Computed values

When CuCoMnNi [P4mm] is calculated with DFT (PBE), the average DOS within approximately ±0.4 eV of the Fermi level is 0.987 states/eV per atom, the spin polarisation near the Fermi level is 14.17 % and the maximum spin magnetic moment on a single atom is 2.580 Bohr magnetons.
We ran DFT (r2SCAN) on a neutral vacancy on the sulfur sublattice (VS) (next to 2 Mo and 1 Re) in a sheet of ReMoS₄ (36-site supercell) and found that its average DOS within approximately ±0.4 eV of the Fermi level is 0.295 states/eV per atom.
We ran DFT (r2SCAN) on neutral copper in an interstitial position (Cuᵢ) in zinc-blende gallium bismuthide (32-site supercell) and found that its average DOS within approximately ±0.4 eV of the Fermi level is 0.123 states/eV per atom.
We ran DFT (r2SCAN) on a neutral vacancy on the selenium sublattice (VSe) (site 5 of 5) in rhombohedral ordered Hf₀.₂Zr₀.₈Se₂ [R-3m, #166] (45-site supercell) and found that its average DOS within approximately ±0.4 eV of the Fermi level is 0.314 states/eV per atom.
We ran DFT (PBEsol) on tetragonal MoWGeSi₃ [P4mm, #99] and found that its average DOS within approximately ±0.4 eV of the Fermi level is 0.154 states/eV per atom.
We ran DFT-LDA on molybdenum substituting for hafnium (MoHf) (6-fold site) in tetragonal Hf₃Ge₂ [P4/mbm, #127] (substituted fraction x = 1/18) and found that its average DOS within approximately ±0.4 eV of the Fermi level is 0.601 states/eV per atom.
When a neutral Ru vacancy in TiRuO4 [P-421m] (24-atom cell) is calculated with DFT-LDA (remark: doubtful: the average over energy may be far from the value at the Fermi level itself, and can even change the other way), the average DOS within approximately ±0.4 eV of the Fermi level is 0.504 states/eV per atom.
We ran DFT (PBEsol) on neutral zinc on the nickel site (ZnNi) (next to 8 Fe and 4 Ni) in orthorhombic ZnNi₃Fe₂ [Pmmm, #47] (36-site supercell) and found that its average DOS within approximately ±0.4 eV of the Fermi level is 0.752 states/eV per atom, its spin polarisation near the Fermi level is -33.84 %, its net spin magnetisation per cell is 37.27 Bohr magnetons and its maximum spin magnetic moment on a single atom is 2.472 Bohr magnetons.